Simulation summary

formula, case, theory, remark, result
"breaking of the Si-O bond in a cluster model of SiO₂, Si(OSiH₃)₂F-OSiH₃, on reaction with HF₂⁻ in the aqueous phase", "3 extra explicit H2O, [etchant] = 1 M, associative pathway", PBE0-D3(BJ)/SMD//B3LYP-D4, "this method missed its lab check; the change with temperature is unreliable; B3LYP-D4 and ωB97M-V disagree, so the saddle may be misplaced", log10 of the reaction rate per bond in 1/s from the Eyring equation at 80 °C with 1 M etchant 2.1
splitting of the B–O bond of B(OH)F-OSi(OH)₃ (a molecular model of borosilicate glass) on reaction with HF in water, "3 extra explicit H2O, [etchant] = 1 M, associative pathway", ωB97M-V/C-PCM//B3LYP-D4, this method missed its lab check; the change with temperature is unreliable, log10 of the reaction rate per bond in 1/s from the Eyring equation at 80 °C with 1 M etchant 4.2
"Si–O bond-breaking reaction in the etching of SiO₂ by aqueous OH⁻ with N(CH₃)₄⁺, modeled by the SiF₃-OSiH₃ cluster", "3 additional explicit water molecules, 1 M preassociated etchant, associative pathway", LC-ωPBE-D3(BJ)/SMD//B3LYP-D4, this method missed its lab check; the change with temperature is unreliable, log10(k_Eyring/s⁻¹) per bond at 80 °C with 1 mol/L pre-associated etchant 2.4
the aqueous oxidation of the Si-H bond of Si(GeH3)F2-H (a cluster model of SiGe) by H2O2, "3 further explicit waters, etchant at 1 mol/L, multistep oxidation", r2SCAN-D4/SMD//B3LYP-D4, this method missed its lab check; the change with temperature is unreliable, log10 of the reaction rate per bond in 1/s from the Eyring equation at 80 °C with 1 M etchant 6.6
aqueous cleavage of the Si-O bond of Si(OH)2-O in the ring Si(OH)2O(Si(OH)2O)3 (a cluster model of SiO2) by water (helped by H3PO4), "3 extra explicit H2O, [etchant] = 1 M, associative pathway", LC-ωPBE-D3(BJ)/SMD//B3LYP-D4, this method missed its lab check; the change with temperature is unreliable, log10 of the reaction rate per bond in 1/s from the Eyring equation at 80 °C with 1 M etchant 1.5; log10 of the reaction rate per bond in 1/s from the Eyring equation at 160 °C with 1 M etchant 2.0
aqueous-phase attack of the NH₂O⁻ ion that cleaves the Si–N bond of SiF₃-N(SiH₃)₂ (a cluster representing silicon nitride), "3 extra explicit H2O, [etchant] = 1 M, associative pathway", LC-ωPBE-D3(BJ)/SMD//B3LYP-D4, "this method missed its lab check; the change with temperature is unreliable; rough, as its top isn't a saddle; ωB97M-V's Si-N barriers are far below those from measured etch rates", log10 of the reaction rate per bond in 1/s from the Eyring equation at 80 °C with 1 M etchant -29.5
the aqueous cleavage of the Si-H bond of Si(SiH3)3-H (a cluster model of silicon) by F⁻ with NH4⁺, "3 further explicit waters, etchant at 1 mol/L, its parts already together, associative path", ωB97M-V/C-PCM//B3LYP-D4, this method missed its lab check; the change with temperature is unreliable, log10(k_Eyring/s⁻¹) per bond at 80 °C with 1 mol/L pre-associated etchant -3.8
aqueous-phase HF attack on a Ge(GeH₃)₃–H cluster representing germanium with cleavage of the Ge–H bond, "1 M etchant, +3 explicit H2O, direct reaction, no adduct formed", r2SCAN-D4/SMD//B3LYP-D4, this method missed its lab check; the change with temperature is unreliable; ωB97M-V's barriers for Ge and SiGe are far above those from measured etch rates, log10 of the reaction rate per bond in 1/s from the Eyring equation at 80 °C with 1 M etchant -8.3
Si–Si bond oxidation by H₂O₂ in the presence of NH₃ in water (Si(SiH₃)F₂-SiH₃ cluster model of Si), "extra explicit H2O: 3, etchant: 1 M and preassociated, oxidation: multistep", r2SCAN-D4/SMD//B3LYP-D4, this method missed its lab check; the change with temperature is unreliable, log10(k_Eyring/s⁻¹) per bond at 80 °C with 1 mol/L pre-associated etchant 8.5
the aqueous cleavage of the In-N bond of In(OH)2(H2O)-NHIn(OH)2(H2O) (a cluster model of InN) by H3PO4, "3 further explicit waters, etchant at 1 mol/L, a path on which the metal first binds the new group", PBE0-D3(BJ)/SMD//B3LYP-D4, "this method missed its lab check; the change with temperature is unreliable; the metal has fewer neighbors than in many solids, so may react far more easily than its film; the metal may hold too few waters; ωB97M-V's barriers on metals are below measured ones; forms with a further bridge, which can be much lower, were left out", log10 of the reaction rate per bond in 1/s from the Eyring equation at 80 °C with 1 M etchant 2.0; log10 of the reaction rate per bond in 1/s from the Eyring equation at 160 °C with 1 M etchant 4.0
the aqueous cleavage of the Si-O bond of SiH2(OSiH3)-OSiH3 (a cluster model of hydrogen silsesquioxane) by F⁻, "3 further explicit waters, etchant at 1 mol/L, associative path", r2SCAN-D4/SMD//B3LYP-D4, "this method missed its lab check; the change with temperature is unreliable; rough, as its top isn't a saddle", log10 of the reaction rate per bond in 1/s from the Eyring equation at 80 °C with 1 M etchant -7.0
the aqueous cleavage of the Si-Ge bond of SiHF2-GeH3 (a cluster model of SiGe) by HF, "3 further explicit waters, etchant at 1 mol/L, associative path", ωB97M-V/C-PCM//B3LYP-D4, this method missed its lab check; the change with temperature is unreliable; ωB97M-V's barriers for Ge and SiGe are far above those from measured etch rates, log10 of the reaction rate per bond in 1/s from the Eyring equation at 80 °C with 1 M etchant 0.4
the aqueous cleavage of the Sc-N bond of Sc(OH)2(H2O)-NHSc(OH)2(H2O) (a cluster model of ScN) by H2O2 (keeping its O-O bond), "3 further explicit waters, etchant at 1 mol/L, a path on which the metal first binds the new group", ωB97M-V/C-PCM//B3LYP-D4, "this method missed its lab check; the change with temperature is unreliable; the metal has fewer neighbors than in many solids, so may react far more easily than its film; the metal may hold too few waters; ωB97M-V's barriers on metals are below measured ones; forms with a further bridge, which can be much lower, were left out", log10 of the reaction rate per bond in 1/s from the Eyring equation at 80 °C with 1 M etchant 2.7
"breaking of the Y-O bond in a cluster model of Y₂O₃, Y(OH)F(H₂O)-OY(OH)₂(H₂O), on reaction with H₃PO₄ in the aqueous phase", "with 3 extra explicit water molecules and 1 M etchant, route where the new group first attaches to the metal", LC-ωPBE-D3(BJ)/SMD//B3LYP-D4, "this method missed its lab check; the change with temperature is unreliable; the vibrations don't confirm a saddle; the metal has fewer neighbors than in many solids, so may react far more easily than its film; the metal may hold too few waters; ωB97M-V's barriers on metals are below measured ones; forms with a further bridge, which can be much lower, were left out", log10 of the reaction rate per bond in 1/s from the Eyring equation at 80 °C with 1 M etchant 8.5; log10 of the reaction rate per bond in 1/s from the Eyring equation at 160 °C with 1 M etchant 9.4
HF₂⁻ attack on cluster-modeled low-k organosilicate (Si(OSiH₃)₃-CH₃) in water with Si-C bond rupture, "3 extra explicit H2O, [etchant] = 1 M, associative pathway", DLPNO-CCSD(T)/CBS//B3LYP-D4 plus ωB97M-V/SMD solvation, this method missed its lab check; the change with temperature is unreliable, log10 of the reaction rate per bond in 1/s from the Eyring equation at 80 °C with 1 M etchant -13.6
aqueous oxidation of the Si-Si bond of Si(OSiH3)(SiH3)2-SiH3 (a cluster model of silicon under its native oxide) by peracetic acid, "3 additional explicit water molecules, 1 M etchant, stepwise oxidation", LC-ωPBE-D3(BJ)/SMD//B3LYP-D4, this method missed its lab check; the change with temperature is unreliable, log10 of the reaction rate per bond in 1/s from the Eyring equation at 80 °C with 1 M etchant -5.7